{"compound": "SiGe", "space_group": "R3m", "method": "r2SCAN0", "remark": "doubtful: it includes the strain energy of another functional's geometry", "energy relative to the P4322 order [meV/atom]": 0.668}